DFT (PBE) predicts that BeMn2Co5C2 (space group P4/mbm) has a net magnetization of 0.92 μB per atom. DFT (PBEsol) predicts that fcc Ni (spins alternating (001) planes) (remark: doubtful: the average over energy may be far from the value at the Fermi level itself, and can even change the other way) has an average DOS within approximately ±0.4 eV of the Fermi level of 2.121 states/eV per atom. HSEsol gives Pb2HfRuO6 (space group #12) a maximum local spin moment of 1.192 μ_B. PET-MAD-S 1.6 (machine-learned potential) predicts that ordered Mg0.25Zn0.75O (space group #38) (-1.2% biaxial strain in the (010) plane) has an energy difference ΔE with respect to the unstrained lattice of 2.249 meV atom⁻¹ and an average in-plane normal stress (+ tensile, − compressive) of -2.539 GPa.